First-principles data

With optB88-vdW//rev-vdW-DF2, we obtain for the reaction Cu(dmap)2* + H* → Cu(dmap)* + Hdmap* on Al/Cu-terminated θ-CuAl2(101) (Hdmap: 1-dimethylamino-2-propanol, dmap: 1-dimethylamino-2-propoxide) (remark: this method puts whole depositions too far uphill; a bond is so stretched that an adsorbate may be little more than its pieces) a reaction energy relative to isolated adsorbed species, without coadsorbate interactions of -0.35 eV.

Calculations on the ligand transfer F* + B(CH3)3 → CH3* + BF(CH3)2, which hands CH3 to a top Al atom (originally bonded to 5 F) on α-AlF3(11-20) (1.39 nm² cell) with transition-state theory on HSE06-D3(BJ)//r2SCAN+rVV10 (remark: r2SCAN+rVV10 missed its lab check on barriers; the products lie above the transition state) yield a log10 of the gas-surface reaction rate per open site in s⁻¹ at 1 Torr and 150 °C, gas phase as the initial state of 1.4, a log10 of the gas-surface reaction rate per open site in s⁻¹ at 1 Torr and 250 °C, gas phase as the initial state of 1.1, a log10 of the gas-surface reaction rate per open site in s⁻¹ at 1 Torr and 350 °C, gas phase as the initial state of 0.9, a base-10 logarithm of the forward rate constant in s⁻¹ at 150 °C, with the adsorbed state as the initial state of 9.7, a base-10 logarithm of the forward rate constant in s⁻¹ at 250 °C, with the adsorbed state as the initial state of 10.6 and a base-10 logarithm of the forward rate constant in s⁻¹ at 350 °C, with the adsorbed state as the initial state of 11.2.

Calculations on SiC in P6₃mc (wurtzite, uniaxial tension along [21̄1̄0], all other stress components relaxed) with RPBE (remark: not checked against measurements) yield a critical engineering strain εc at peak tensile stress of 27.5 %.

Calculations on a surface Hf atom (bonded to 3 O and 2 F, and to F of the adsorbate; 3.4 Å below the adsorbate-free surface's top heavy atom) beside reacted NF3 (split into NO (with O from the slab, with no bond to the surface) and 3 × F (on Hf)) on amorphous HfO2 with 6.7 F per nm² (coverage 0.84 per nm²) with HSE06 ΔSCF on r2SCAN+rVV10 geometries (remark: its lab check passed, but had no case like this; one small patch, and a learned potential made the glass; the surface is metastable, as it has a lower form; other products may be lower; less sure for a transition metal in a compound) yield a Hf 4f7/2 CLS relative to the substrate component of 1.21 eV.

Calculations on Co(CH₂CHCH₂)(CO)₃ + (CH₃)₂NNH₂ → Co(CH₃N(CH₃)NH)(CO)₃ + CH₃CHCH₂ (protonolysis, gas phase) with transition-state theory with Eckart tunneling on r2SCAN-D4//ωB97X-D3(BJ) (remark: the same calculation in ωB97M-V missed its lab check on rates) yield a log₁₀ of the rate coefficient in cm³ molecule⁻¹ s⁻¹ at 100 °C in the high-pressure limit of -26.0, a log₁₀ of the rate coefficient in cm³ molecule⁻¹ s⁻¹ at 200 °C in the high-pressure limit of -24.0, a log₁₀ of the rate coefficient in cm³ molecule⁻¹ s⁻¹ at 300 °C in the high-pressure limit of -22.6 and a log₁₀ of the rate coefficient in cm³ molecule⁻¹ s⁻¹ at 400 °C in the high-pressure limit of -21.6.

With r2SCAN-D4//ωB97X-D3(BJ), we obtain for the gas-phase oxidative addition IrCp + CH3OH → IrH(CH3O)Cp (remark: the same calculation in ωB97M-V missed its lab check on activation energies; strong spin-orbit coupling is left out) a H(TS) − H(separated reactants) at 298 K on the singlet (S = 0) surface of -86.6 kJ/mol.

With PBEsol on HSE06 geometries, we obtain for the (F(O)–N(O)) defect complex in ordered Hf₀.₅Zr₀.₅O₂ in Pc (polar orthorhombic phase, Hf and Zr in alternate (001) planes, charge -1, spin 1/2, on the O site with 1 Hf and 2 Zr at a mean 2.11 Å and the O site with 2 Hf and 2 Zr at a mean 2.19 Å, about C1 symmetry, nucleus: O with 2 Zr at 2.01 to 2.20 Å and 1 Hf at 2.08 Å, 2.2 Å from the atom with the most spin) a ¹⁷O hyperfine coupling (Axx + Ayy + Azz)/3 of -3.70 MHz, a ¹⁷O dipolar hyperfine coupling T (A∥ = a_iso + 2T) of -2.99 MHz, a ¹⁷O CQ of 1.47 MHz and a N↑ − N↓ in the atom's Voronoi cell of 0.050 electrons.

Calculations on a lone Ni adatom at a square-microfaceted A step on Rh(111) with GGA-PBEsol yield an adsorption energy difference between the foot of the step and the terrace (step minus terrace, negative if the step is favored) of -1.040 eV.

Calculations on an O atom (bonded to 2 In and 1 Ga at 1.85 to 2.18 Å) in amorphous In-Ga-Zn-O (In:Ga:Zn = 1:2:1) (pristine structure from quench run 5) with r2SCAN with semicore states (remark: such values missed their lab check; a learned potential made the glass) yield an electric quadrupole coupling constant C_Q of the O-17 nucleus of 2.74 MHz.

Calculations on H₃PO₄-assisted aqueous Si–N bond hydrolysis at SiF₂-NH in the cyclic silicon nitride cluster model SiF₂NH(SiH₂NH) (with 3 extra explicit water molecules and 1 M etchant, via an associative route) with LC-ωPBE-D3(BJ)/SMD//B3LYP-D4 (remark: this method missed its lab check) yield a Gibbs free energy of the reactant complex relative to the separated reactants at 25 °C of 23.4 kJ/mol, a Gibbs free energy change at 25 °C from the separated reactants to transition state 1 (Si-O bond-forming step) of 30.6 kJ/mol, a ΔG(INT1, adduct) at 25 °C relative to separated reactants of 18.3 kJ/mol, a ΔG(separated reactants → TS2) at 25 °C with 3 H transfers in TS2 of 27.9 kJ/mol, a Gibbs energy ΔG of the 2nd intermediate (addition complex) relative to the infinitely separated reactants at 25 °C of -69.5 kJ/mol and a free energy of the Si–O bond-forming transition state TS3 relative to the isolated reactants at 25 °C of -29.9 kJ/mol.

Calculations on the ligand transfer F* + SOCl2 → Cl* + SOFCl, which hands Cl to a top Zn atom (originally bonded to 5 F) on ZnF2(110) (1.65 nm² cell) with RPBE//r2SCAN+rVV10 (remark: r2SCAN+rVV10 missed its lab check on barriers; a lower path may exist) yield an Ea from the adsorbed state of 0.45 eV, an energy of the transition state relative to the isolated reactants of 0.66 eV and a reverse activation barrier relative to the adsorbed products of 0.07 eV.

With PBEsol on r2SCAN geometries, we obtain for an additional magnesium atom in the amorphous TaN matrix (relaxation started from the biggest holes in the network, averaged over sites) (remark: not checked against measurements; a learned potential made the glass; an estimate, as the glass settled further at some sites) a dissolution energy relative to bulk Mg of 0.13 eV.

With GGA-PBEsol, we obtain for an isolated Mo adatom on C11b-phase MoSi₂(101) with Si surface termination (without reconstruction, thermodynamically most stable termination) (remark: the same calculation in r2SCAN missed its lab check on pure metals' adatoms; this ideal face wouldn't be stable in equilibrium) a migration energy along [010] of 0.95 eV.

Calculations on the reaction HCOOH* → CHOH* + O* on Ru(0001) precovered with 2.9 CH2CHCH2 per nm² (1.02 nm² cell) with rev-vdW-DF2 (remark: this method missed its lab check on clean surfaces' barriers; an adsorbed state may be short-lived) yield a reverse reaction barrier with respect to separately adsorbed products of 1.02 eV.

With CCSD(T)//ωB97X-D3(BJ), we obtain for the formation of SiCl₃ and GeH₃Cl from SiCl₄ and GeH₃ via gas-phase abstraction a 298 K reaction enthalpy of 50.3 kJ/mol.

With transition-state theory on HSE06-D3(BJ)//r2SCAN+rVV10 with a ωB97M-V cluster correction, we obtain for the etch step (*O)3Si(OH) + HCl(g) → (*O)2SiCl(OH) + *OH (HCl breaking the Si-O back bond) on α-quartz SiO₂(101̄0) surface with 7.6 vicinal Si-OH groups per nm² (simulation box with 1.31 nm² in-plane area) (remark: r2SCAN+rVV10 missed its lab check on barriers) a log10 of the elementary-step rate per free surface site in s⁻¹ from the gas at p = 1 Torr and T = 25 °C of -30.0, a log10 of the elementary-step rate per free surface site in s⁻¹ from the gas at p = 1 Torr and T = 250 °C of -16.1, a log10 of the elementary-step rate per free surface site in s⁻¹ from the gas at p = 1 Torr and T = 600 °C of -8.6, a log10 of the forward rate constant (s⁻¹) at 25 °C, starting from the adsorbed reactant of -26.1, a log10 of the forward rate constant (s⁻¹) at 250 °C, starting from the adsorbed reactant of -9.6 and a log10 of the forward rate constant (s⁻¹) at 600 °C, starting from the adsorbed reactant of -0.8.